First-principles data

Within PBE0-D3(BJ)/SMD//B3LYP-D4 with no outer waters, the ligand substitution [Mn(NO3)(H2O)5]⁺ + NO3⁻ → [Mn(NO3)2(H2O)4] + H2O in aqueous solution (ligand, in any protonation state: nitrate) (remark: the same calculation in ωB97M-V/SMD missed its lab check; the method's mean absolute error on like measurements is 10.0 log units) is found to have a log10 of the binding constant at 25 °C of 0.2. Within LC-ωPBE-D3(BJ)/SMD//B3LYP-D4 with no outer waters, the aqueous equilibrium [Pd(C2H7NO)(H2O)2]²⁺ + C2H7NO ⇌ [Pd(C2H7NO)2]²⁺ + 2 H2O (ligand, in any protonation state: ethanolamine) (remark: the same calculation in ωB97M-V/SMD missed its lab check; the method's mean absolute error on like measurements is 10.4 log units) is found to have a log10 of the binding constant at 25 °C of 16.1. the ligand substitution [Ru(H2PO4)2(H2O)4]⁺ + H2PO4⁻ → [Ru(H2PO4)3(H2O)3] + H2O in aqueous solution (ligand, in any protonation state: phosphate) was studied in r2SCAN-D4/SMD//B3LYP-D4 with no outer waters (remark: the same calculation in ωB97M-V/SMD missed its lab check; the method's mean absolute error on like measurements is 10.1 log units), where its log10 of the binding constant at 25 °C equals 8.3. the aqueous equilibrium [Sn(NH3)(H2O)4]²⁺ + NH3 ⇌ [Sn(NH3)2(H2O)2]²⁺ + 2 H2O was studied in r2SCAN-D4/SMD//B3LYP-D4 with 12 explicit outer waters (remark: the same calculation in ωB97M-V/SMD missed its lab check; the method's mean absolute error on like measurements is 2.9 log units), where its log10 of the binding constant at 25 °C equals 3.3.